compound & system & functional & remark & orders of magnitude by which uptake on W(110) is faster than on Si3N4 at 150 °C \\
\hline
bare W(110) versus amorphous Si3N4 with 4.3 NH2 and 4.3 NH per nm² & initial uptake of HfI4 after the inhibitor butanal (100 Pa; a layer with a one-molecule gap in each cell wherever it stays), precursor at 10 Pa & transition-state theory on r2SCAN+rVV10 (no better than guessing on published processes) & this method missed its lab check on sticking probabilities; first steps on ideal surfaces, not a film's selectivity; one patch of a glass that a learned potential made; the slab has a lower form; this approach missed its lab check on selectivity; uptake on Si3N4 may be too high; uptake on W(110) may be too low & 0.0 \\